We ran DD-r2SCANH with spin-orbit coupling on Zn$_2$BeO$_3$ (space group Cmc2$_1$) and found that its theoretical electronic band gap is 5.2 eV. We ran DFT (r2SCAN) on orthorhombic Mn$_3$V$_2$O$_8$ and found that its theoretical electronic band gap is 1.6 eV. We ran r2SCAN+U on Sr$_{16}$Sc$_7$ZrW$_8$O$_{48}$ (space group P1) and found that its theoretical electronic band gap is 1.1 eV. We ran hybrid DFT (HSE06) on monoclinic PrPO$_4$ (remark: 4f levels left out) and found that its theoretical electronic band gap is 7.5 eV. When Ag$_2$CdSnTe$_2$Se$_2$ (space group C2) is calculated with G0W0 with spin-orbit coupling, the theoretical electronic band gap is 0.4 eV. We ran DFT (r2SCAN) on CuZnF$_5$ (space group P2$_1$/c) and found that its theoretical electronic band gap is 1.4 eV. We ran DFT (r2SCAN) on TaNb$_2$W$_2$ (space group Cmcm) and found that its theoretical electronic band gap is 0.0 eV. We ran r2SCAN+rVV10 on Au$_2$InAlSe$_4$ (space group I-4) and found that its theoretical electronic band gap is 0.0 eV.